Computed values

| Compound | Space group | Case | Method | Remark | Result |
|---|---|---|---|---|---|
| Zr substitution at Mo paired with a neighbouring H adatom, free-standing 2D 2H-MoTe2 | - | - | DFT-HSE06 | the same atoms are lower as another defect; such sites, shapes and spins missed their lab check | net Bader charge of Zr in the 0 charge state 1.58 e; shortest H–Te interatomic distance at charge 0 1.85 angstrom; net Bader charge of H in the 0 charge state -0.26 e; total spin magnetisation (q = -1) 0.0 μB; shortest Zr–H interatomic distance at charge -1 1.98 angstrom; net Bader charge of Zr in the -1 charge state 1.57 e |
| amorphous indium-gallium oxide (1:2 In:Ga) | - | Ga atom (neighbours O at 1.86, 1.87, 1.88, 1.95 and 2.06 Å; nearest metal Ga at 3.02 Å), melt-quench model no. 8, without defects | DFT-r2SCAN | not checked against measurements; a learned potential made the glass | initial-state contribution to the Ga 1s binding energy shift from the average over Ga atoms in the defect-free film -0.26 eV |
| amorphous Ga-Zn oxide (Ga:Zn = 1:5) | - | O atom (bonded to 4 Zn; 2.70 Å from the defect) at interstitial H (charge -1; as H on metal; nearest metals Zn at 1.7 Å, Ga at 1.8 Å, Zn at 2.2 Å, Zn at 3.0 Å and Zn at 3.1 Å) | DFT-r2SCAN | such values missed their lab check; a learned potential made the glass; usually not the lowest form at this charge; the sign means little, as η is near 1 | ¹⁷O quadrupole coupling C_Q (eQV_zz/h) -1.74 MHz; quadrupolar asymmetry parameter η_Q 0.96 |
| third transition state in the aqueous cleavage of the Ge-Ge bond of Ge(GeH3)(OH)2-GeH3 (a cluster model of germanium) by F⁻ | - | 2 further explicit waters, etchant at 1 mol/L, associative path; at this point: H transfer | ωB97M-V/SMD//B3LYP-D4 | - | intrinsic atomic orbital (IAO) charge on the Ge center 1.36 e; intrinsic atomic orbital (IAO) charge of the departing germanium -0.08 e |
| MgZnO2, Pmc2₁ phase, with 6.25% of Zn replaced by Ta (1.3 × 10^21 cm^-3) | - | ordered alloy, periodic neutral dopants, undoped r2SCAN lattice, site symmetry m, no SOC | TASK on r2SCAN geometries | not checked against measurements; another form is close in energy, and other methods may prefer it; one dopant per cell can't show mixed charge states; dopant states pin the Fermi level, so the carrier count is an estimate | n/N_D 0.40 |
| amorphous In2O3 | - | O atom (bonded to 4 In; 3.46 Å from the defect) at interstitial H (charge -1; as a hydroxyl; nearest metals In at 2.6 Å, In at 2.7 Å, In at 2.8 Å, In at 3.5 Å and In at 3.6 Å) | DFT-r2SCAN | such values missed their lab check; a learned potential made the glass; the structure isn't a minimum in HSE06; it may ionize in a larger cell; metals trap two of the electrons, and in HSE06 such forms are almost never as stable as charge +1; includes a lasting rearrangement of the glass | ¹⁷O quadrupole coupling C_Q (eQV_zz/h) 1.15 MHz; quadrupolar asymmetry parameter η_Q 0.27 |
| Al(N(CH3)2)3 adsorbed on Al-terminated θ-CuAl2(001) precovered with 3.3 (Cp) per nm² | - | lateral cell area: 1.83 nm² | r2SCAN+rVV10//rev-vdW-DF2 | the same calculation in rev-vdW-DF2 missed its lab check on clean surfaces | adsorption energy (negative values indicate binding) -0.99 eV |
| step Ru(acac)2(CO)2* → Ru(acac)(CO)2* + acac* on an Ru(0001) slab carrying 5.0 preadsorbed O per nm² | - | 1.59 nm² cell, acac: acetylacetonate | harmonic transition-state theory on RPBE//rev-vdW-DF2 | a lower path may have been missed; DFT didn't follow the whole path; may be too fast, as any rise to the separated fragments isn't counted; the reactant is unbound in this method, so this means little | log10 k_fwd (s⁻¹) at 200 °C 7.5; log10 k_fwd (s⁻¹) at 300 °C 8.5; log10 k_fwd (s⁻¹) at 400 °C 9.2 |
| rhombohedral lanthanum aluminate | R-3c | diffusion of interstitial Be, path: the lowest for long-range travel, charge +2 | DFT-r2SCAN | rough, as the host's stress is far from linear; a rival form or path lies close; not checked against measurements | migration energy E_m at ΔV/V_0 = -1.5% (hydrostatic) 1.149 eV; migration energy E_m at ΔV/V_0 = +1.5% (hydrostatic) 1.070 eV; diffusion barrier at +2% equibiaxial strain in the (001) plane 0.965 eV; migration energy at -1% strain under uniaxial stress along [100], most favorable orientation 1.168 eV |
| the aqueous cleavage of the Si-O bond of Si(CH=CH2)(OH)2-OSiH3 (a cluster model of a low-k film or a silane's monolayer) by water (helped by H3PO4) | - | 3 further explicit waters, etchant at 1 mol/L, associative path | PBE0-D3(BJ)/SMD//B3LYP-D4 | this method missed its lab check | Gibbs free energy change from the separated reactants to the product complex at 25 °C 25.4 kJ/mol |
| bare Pd(111) surface | - | ordered monolayer of the thiol C4H10S (R-SH → RS* + ½ H2, R = butyl), 5.09 × 10¹⁴ molecules/cm², 1 per cell | rev-vdW-DF2 | this kind of calculation missed its lab check; r2SCAN+rVV10's magnetism here may be an artefact; such changes were mostly too negative | work function change upon coating -1.77 eV |
| excess La atom in non-crystalline Nb2O5 | - | q = +3, mean over supercells | HSE06 on r2SCAN geometries | not checked against measurements; a learned potential made the glass; a lower path may be missing; the glass settles at the lowest site, which raises the barrier | migration energy barrier to a distance of 10 Å, referenced to the lowest site 2.85 eV |